First-principles data

scalar-relativistic r2SCAN gives a two-atom system of uncharged B and In in free space (lowest-energy state found, with respect to the isolated atoms) (remark: not checked against measurements) an interaction potential at an internuclear distance of 0.9 Å of 68.74 eV, an interaction potential at an internuclear distance of 1 Å of 44.28 eV, an interaction potential at an internuclear distance of 1.1 Å of 29.02 eV, an interaction potential at an internuclear distance of 1.2 Å of 19.01 eV, an interaction potential at an internuclear distance of 1.3 Å of 12.20 eV and an interaction potential at an internuclear distance of 1.4 Å of 7.475 eV.